Calculated properties

Formula, Space group, System, Functional, Surface energy [J m⁻²]
Zn8Hf9N18, P3m1, (20-21) surface, DFT (r2SCAN), 1.18
BiSiAsO6, "P312, trigonal", (10-11) surface plane, DFT (r2SCAN), 0.91
Ir5Si4, P2/m, (10-1) surface, DFT (r2SCAN), 1.84
SrLa2IrO6, P21/c, (10-1) surface, DFT (r2SCAN), 1.15
NaSr3SbO6, "R-3c, rhombohedral", (10-10) surface plane, DFT (r2SCAN), 1.28
YGe3, "Cmcm, orthorhombic", (101) surface plane, DFT (LDA), 1.20
CuAu2, "I4/mmm, tetragonal", (107) surface plane, DFT (r2SCAN), 1.04
Al2O2(CN2), "Cmc2_1, orthorhombic", (110) surface plane, r2SCAN+rVV10, 0.74